Calculated properties

[TASK] an O vacancy near the interface of SiO2 on 4H-SiC(11-20), 2.0 Å into the amorphous SiO2 from interface 1, at a site bonded to 2 Si (remark: one site in one model; a metastable level in HSE06; the carrier is trapped on other atoms nearby; the same calculation in HSE06 missed its lab check): E(0/-1) − EV in terms of the 4H-SiC valence band edge = 2.30 eV